First-principles data

SevenNet-0 (machine-learned potential) gives Sc2Cu4Ni2Ge [C2/m] a mean atomic volume of 14 Å³ per atom.
vdW-DF2 gives a neutral Zn_i center in Ra2ZnBi2 [C2/c] (30 atoms per supercell, pure elements as reference) (remark: doubtful: it includes the strain energy of another functional's geometry) a defect formation enthalpy ΔH_f of 0.8 eV.
r2SCAN-L gives TaNbW6 [P4/mmm] an electronic density of states near the Fermi level (within about 0.4 eV) of 0.411 states/eV per atom.
PBEsol+DMFT gives P substituting for Se (next to 2 Hf and 1 V) in Hf2ZrV2Se10 [C2/m] (10% P) a largest long-lived d-shell local moment in the paramagnetic state of 1.362 μB and a maximum equal-time d-shell moment of 2.119 μB.
hybrid DFT (HSE06) gives a neutral v_Pd center in PdAu3Ag5Sn3 [P3m1] (supercell size: 48 atoms) an electronic density of states near the Fermi level (within about 0.4 eV) of 0.293 states/eV per atom.
hybrid DFT (HSE06) gives the (001) face of KAs [P2_12_12_1] (11.5 Å thin film) an E_surf of 0.2 J m-2.
DFT (LDA) gives the (100) face of Zr2Co2Au [P4/mbm] (3.4 Å thin film) (remark: doubtful: it includes the strain energy of another functional's geometry) an E_surf of 2.6 J m-2.
r2SCAN+SOC predicts that the (101) surface of Sc4HfCu5 [P4/mmm] (9.4 Å film) has a work function Φ of 3.7 eV.
r2SCAN+D3(BJ)-ATM gives the (11-20) face of LaAuO [R-3m] (6.1 Å thin film) a CBM depth below vacuum of 2.4 eV.
PET-MAD-S 1.6 (machine-learned potential) predicts that Sr4PSbCl2 [P2/m] has a G_VRH of 19.97 GPa, a Young's modulus (Voigt–Reuss–Hill average) of 48.63 GPa, a highest Gamma-point phonon wavenumber of the calculated cell of 239.2 cm^-1, a Poisson's ratio (Hill) of 0.218, a longitudinal sound velocity v_l (polycrystalline) of 3.885 km s⁻¹ and a transverse elastic wave velocity in the polycrystal of 2.334 km s⁻¹.
DFT-PBEsol predicts that a Co_Os center in PuOsB4 [Cmmm] (1/4 substitution) (remark: not the ground state) has an electronic density of states near the Fermi level (within about 0.4 eV) of 0.893 states/eV per atom, a spin polarization P close to the Fermi level of 65.74 %, a total spin moment per cell of 17.68 μB and a max. atomic spin moment m_s of 4.090 μB.
DFT-PBEsol gives the (010) face of ScPdAu4 [C2/m] (8.6 Å thin film) a work function Φ of 5.0 eV.